DFT results

Zr3WOs3Si2 (P-62m) / r²SCAN / formation energy from the elements -0.65 eV per atom
Mn5Fe2S8 (Amm2) / r2SCAN+rVV10 / formation energy from the elements -0.89 eV per atom
double perovskite barium yttrium ruthenate / HSE / formation energy from the elements -2.56 eV per atom
ScVC2 (P6_3/mmc, hexagonal) / r²SCAN / formation energy from the elements -0.65 eV per atom
Nb4SiTe4 (P4/mcc, tetragonal) / r2SCAN+rVV10 / formation energy from the elements -0.69 eV per atom
RaThBr6 (P-1, triclinic) / r2SCAN+rVV10 / formation energy from the elements -2.18 eV per atom
Ba2CaBr6 (Fm-3m, cubic) / GGA-PBE / formation energy from the elements -2.00 eV per atom
CsLa2I5 (I4/mcm) / HSE06+D3 / formation energy from the elements -1.65 eV per atom
TlBiFe2O5 (P4/mmm, tetragonal) / r2SCAN+rVV10 / formation energy from the elements -1.41 eV per atom
Ti3SBr7 (P3m1, trigonal) / r2SCAN+rVV10 / formation energy from the elements -1.48 eV per atom
beta-cesium sulfate / r2SCAN0 / formation energy from the elements -2.07 eV per atom; vs measured: formation enthalpy -339.38 kcal/mol, or -2.1024 eV/atom (298 K)
KAg(NO3)2 (potassium silver nitrate) (R3, rhombohedral) / r2SCANh / formation energy from the elements -0.66 eV per atom